DFT results

Compound & Space group & Case & Functional & Remark & Result \\
\hline
ZnHg₃Se₄ & R3m, no. 160 & (112̄0) in-plane biaxial strain of +2% & r2SCANh & - & E_strain 5.809 meV per atom; average in-plane stress (tensile positive) 1.646 GPa \\
InBSb₂ & P4̄m2, no. 115 & [100] axis strained uniaxially by +1% & PET-OMat-S (machine-learned potential) & - & E_strain 0.412 meV per atom; applied uniaxial stress (σ > 0 for tension) 0.552 GPa \\
KSnFI2 & P21/m & -1.5% biaxial strain in the (001) plane & SevenNet-l3i5+D3(BJ) (machine-learned potential) & doubtful: it relaxed to a cell whose proportions differ from the given one's by over 8% & E_strain 0.881 meV per atom; average in-plane stress (tensile positive) -0.297 GPa \\
Tl₂Al₂SSe₃ & P3m1, no. 156 & (0001) in-plane biaxial strain of -2% & WC & - & E_strain 7.014 meV per atom; average in-plane stress (tensile positive) -2.504 GPa \\